| Compound | Symmetry | System | Functional | Remark | Result |
|---|---|---|---|---|---|
| Ba2Pt2InPbGe4 | P4mm, tetragonal | - | DFT-r2SCAN | - | lattice parameter along the a axis 4.721 Å; cell length c 10.74 Å; crystal density 8.856 g/cc; mean nearest-neighbor separation 2.783 Å; mean interatomic distance between lead and its 5 nearest neighbouring atoms 2.890 Å |
| TiCu2Ga(1 1 0) slab | Fm-3m, cubic | 6.3-Å-thick slab | HSE03 | - | calculated electronic band gap 0.00 eV |
| RuRh2Ga3 | P-3m1, trigonal | - | mTASK | - | average DOS within approximately ±0.4 eV of the Fermi level 0.200 states/eV per atom |
| Mg2Au | Pnma, orthorhombic | neutral Au-on-Mg antisite defect (AuMg) (site 1 of 2), Au-rich environment, 24 atoms per supercell | DFT-HSE06 | doubtful: it includes the strain energy of another functional's geometry | defect formation energy -0.97 eV |
| CaAu4Cd2 | I4/mmm, tetragonal | Pd atom occupying an Au lattice site (PdAu), on 1 of 16 sublattice sites | DFT-HSE06 | doubtful: it includes the strain energy of another functional's geometry | substitutional energy -0.41 eV |
| ZrS3 | P21/m, monoclinic | Al atom occupying a S lattice site (AlS) (site 2 of 3), on 1 of 36 sublattice sites | PET-OMat-S+D3(BJ) (machine-learned potential) | - | substitutional energy 0.80 eV |
| MoAl5 | R-3c, rhombohedral | Zn atom occupying a Mo lattice site (ZnMo), on 1 of 8 sublattice sites | MS-PBEl | doubtful: it includes the strain energy of another functional's geometry | substitutional energy 2.68 eV |
| Mn2CuAs2O8 | P-1, triclinic | - | r2SCAN+rVV10 | - | maximum site-projected spin moment 4.300 Bohr magnetons |
| WMoS2Te2 | - | sheet | DFT-HSE06 | doubtful | valence band maximum below the vacuum level 4.72 eV |
| Mg2YPt9 | P4/mmm, tetragonal | Ca atom occupying a Mg lattice site (CaMg), on 1 of 4 sublattice sites | DFT-HSE06 | - | substitutional energy 0.25 eV |
| HfNbCoSi2 | C2/m | Ge substituting for Si (next to 3 Co, 4 Hf, 1 Nb and 1 Si), 1 in 12 | DFT (LDA) | - | average DOS within approximately ±0.4 eV of the Fermi level 0.601 states/eV per atom |
| GaAl3As2Sb2 | P-4m2 | neutral Al-on-As antisite, 32-atom cell | DFT-r2SCAN | - | average outward displacement of the defect's nearest neighbors 0.086 Å; maximum change in position of a host atom 0.113 Å |